Calculated properties

Calculations on a Zn atom (bonded to 4 O; 2.61 Å from the defect) at interstitial H (charge -1; as H on metal; nearest metals Zn at 1.7 Å, Zn at 1.7 Å, Zn at 2.6 Å, Zn at 2.8 Å and Zn at 3.3 Å) in amorphous InGaZnO₄ (a-InGaZnO₄) with HSE06 on r2SCAN geometries (remark: such values missed their lab check; a learned potential made the glass; usually not the lowest form at this charge; includes a lasting rearrangement of the glass; the sign means little, as η is near 1) yield a C_Q (e²qQ/h) of ⁶⁷Zn of -10.7 MHz.